Simulation summary

At the r2SCAN meta-GGA level, a neutral missing Ir atom (site 2 of 2) in MoIr<sub>6</sub>Rh (P-6m2, hexagonal) (24-atom supercell) shows a density of states within about 0.4 eV of the Fermi energy of 0.935 states/eV per atom.
According to r2SCAN meta-GGA, Nb substituting for Ir in CuNiIrS4 (Imma) (1 in 4) has a unit-cell parameter a of 6.903 angstrom, a b lattice parameter of 6.854 angstrom, a c of 9.744 angstrom, an average nearest-neighbor distance at the 6-coordinate dopant site of 2.468 angstrom and a change in average atomic volume of 0.833 %.
According to N12, a Ta<sub>5</sub>Mo(010) slab (Cmmm, orthorhombic) (film 13.8 angstroms in thickness) has a surface energy per unit area of 2.8 J/m^2.
At the HSEsol level, ZrMnZnCu<sub>3</sub> (R3m, rhombohedral) (remark: doubtful: it includes the strain energy of another functional's geometry) shows an excess enthalpy over a mechanical mixture of F-43m ZrMnZn<sub>4</sub> and F-43m ZrMnCu<sub>4</sub> of -53.19 meV per atom.
At the SCAN+rVV10 level, SrMgSn (Pnma, orthorhombic) (remark: doubtful: it includes the strain energy of another functional's geometry) shows a formation energy from the elements of -0.7 eV atom⁻¹.
At the HSE06 hybrid DFT level, Ag<sub>2</sub>CdGeTeS<sub>3</sub> (P1, triclinic) shows a formation energy from the elements of -0.4 eV atom⁻¹.
According to HSE06 hybrid DFT, a Sc<sub>3</sub>RhAl<sub>3</sub>Si<sub>2</sub>(10-10) slab (P-62m, hexagonal) (film 5.7 angstroms in thickness) (remark: doubtful: it includes the strain energy of another functional's geometry) has a surface energy per unit area of 1.6 J/m^2.
According to r²SCAN+rVV10, the (11-20) surface of VCo2NiSi5 (P3m1) (3.8 Å film) has an E<sub>vac</sub> − E<sub>F</sub> of 4.8 eV.
According to HSE06 hybrid DFT, the (100) surface of GaAl4N5 (I-4) (13.9 Å film) has a computed minimum vertical band gap of 2.069 eV.
At the BEEF-vdW level, a Pt dopant on a Pd site (5-fold site) in La<sub>2</sub>Pd<sub>3</sub>ZnSn<sub>4</sub> (C222, orthorhombic) (on 1 of 9 sublattice sites) shows a ΔE<sub>sub</sub> of -0.3 eV.
According to r²SCAN-L, Se substituting for S in Zr2AgS4 (Fd-3m) (1 in 32) (remark: doubtful: it includes the strain energy of another functional's geometry) has a ΔE<sub>sub</sub> of 0.5 eV.
According to DFT (PBEsol), ordered Ba<sub>0.75</sub>Ca<sub>0.25</sub>Te<sub>0.5</sub>Se<sub>0.5</sub> (Cmmm, orthorhombic) has a formation energy from the elements of -1.8 eV atom⁻¹.
According to HSE06 hybrid DFT, a Pd dopant on a Ta site in TaCo<sub>2</sub> (Fd-3m, cubic) (on 1 of 8 sublattice sites) (remark: doubtful: the cell isn't fully relaxed) has a ΔE<sub>sub</sub> of -2.4 eV.
At the optB88-vdW level, a TlAsTe<sub>2</sub>(11-20) slab (R3m, rhombohedral) (film 10.4 angstroms in thickness) shows an electron affinity χ of 3.8 eV.
According to SevenNet-0 (machine-learned potential), the neutral In self-interstitial in Ag<sub>12</sub>CuIn<sub>3</sub> (P4/mmm, tetragonal) (32-atom supercell, referenced to the pure elements) has a ΔE<sub>f</sub> of 2.6 eV.
At the HISS level, Tl2RuCl2Br4(001) (C2/m) (11.7 Å slab) shows an electron affinity χ of 5.1 eV.
According to HSE06 hybrid DFT, the (11-20) surface of Nb2WTiC4 (R3m) (7.7 Å film) has a computed band gap of 0.0 eV.
According to HSE06 hybrid DFT, a thortveitite-type manganese pyroarsenate(110) slab (film 15.7 angstroms in thickness) (remark: not the ground state) has an electron affinity χ of 3.7 eV.
At the GAM level, the (010) surface of Pt2NiCuAl6 (Cm) (6.2 Å film) shows an E<sub>vac</sub> − E<sub>F</sub> of 4.5 eV.
At the HSE06 hybrid DFT level, TaPtSi (Pnma) shows a density of states within about 0.4 eV of the Fermi energy of 0.395 states/eV per atom.
According to r²SCAN+D3(BJ), a neutral Sb antisite on the S site in antimony sulfobromide (C2/m, monoclinic) (36-atom supercell) has a computed max. energy gap near E<sub>F</sub> of 0.689 eV and a computed gap between the highest occupied and lowest unoccupied levels of 0.331 eV. Experiment gives undoped SbSBr (Pnma) an optical gap of 2.2 eV (approximate, light absorption).
At the DFT (PBEsol) level, the (10-11) surface of CaSnO3 (R-3) (9.1 Å film) shows a surface energy per unit area of 1.3 J/m^2.
According to WC, NiSi (Pmmn) has a density of states within about 0.4 eV of the Fermi energy of 0.278 states/eV per atom.
According to SG4, a Ga dopant on an Al site (4-fold site) in ScNiAl<sub>4</sub> (P2<sub>1</sub>/m, monoclinic) (on 1 of 16 sublattice sites) has a density of states within about 0.4 eV of the Fermi energy of 0.328 states/eV per atom.
At the r2SCAN meta-GGA level, Cd<sub>4</sub>SnS<sub>5</sub> (I4/mmm, tetragonal) shows a unit-cell parameter a of 3.918 angstrom and a c of 27.46 angstrom.
According to r2SCAN meta-GGA, Ni<sub>4</sub>ZnAl (C2/m, monoclinic) has a minimum interatomic distance of 2.469 angstrom.
According to HSE06 hybrid DFT, a Br dopant on a Cl site (3-fold site) in CsBeCl<sub>3</sub> (C2/m, monoclinic) (on 1 of 18 sublattice sites) has a ΔE<sub>sub</sub> of 0.5 eV.
At the r2SCAN meta-GGA level, a MnZn<sub>2</sub>N<sub>3</sub>(100) slab (Cmc2<sub>1</sub>, orthorhombic) (film 4.7 angstroms in thickness) (remark: not the ground state) shows an ionization potential of 4.4 eV.
According to r2SCAN meta-GGA, a Sc<sub>6</sub>PdSi<sub>2</sub>(10-10) slab (P-62m, hexagonal) (film 18.9 angstroms in thickness) has an E<sub>vac</sub> − E<sub>F</sub> of 2.9 eV.
At the DFT (PBEsol) level, ordered In<sub>0.625</sub>Al<sub>0.375</sub>P<sub>0.875</sub>Sb<sub>0.125</sub> (Pm, monoclinic) shows a computed max. energy gap near E<sub>F</sub> of 0.662 eV and a computed gap between the highest occupied and lowest unoccupied levels of 0.662 eV.
According to r²SCAN+SOC, an AgCu<sub>6</sub>(110) slab (Immm, orthorhombic) (film 4.2 angstroms in thickness) (remark: doubtful: it includes the strain energy of another functional's geometry) has a surface energy per unit area of 1.4 J/m^2.
At the MS0 level, a neutral Al interstitial in CuAlGe (F-43m) (24-atom cell, from the pure elements) (remark: doubtful: it includes the strain energy of another functional's geometry) shows a ΔE<sub>f</sub> of 1.8 eV.